Calculations on the Pt/BeTe(001) interface with r2SCAN meta-GGA yield an interface energy of -0.76 J/m².
With r2SCAN meta-GGA, we obtain for TiAl on ZnTe(001) an interface energy of 0.73 J/m².